First-principles data

1. monoclinic BiSbTe3 (space group P2/m), Fe_Bi defect, ordered alloy: r2SCAN+rVV10 shortest Fe–Te bond length, q = 0 2.76 Å, Fe off-site displacement, q = 0 0.18 Å, shortest Fe–Te bond length, q = -1 2.75 Å, Fe off-site displacement, q = -1 0.15 Å